{"formula": "cubic MnCo₂Sn", "sg": "#225", "case": "+3% biaxial strain in the (001) plane, other dimensions held", "xc": "PET-OMat-S (machine-learned potential)", "E_strained − E_unstrained [meV atom⁻¹]": 25.15, "half-trace of the in-plane stress tensor (compression negative) [GPa]": 9.262}